We ran DFT-LDA on V2InMnO8 [C2/m, #12] and found that its largest on-site spin moment is 3.322 μ_B.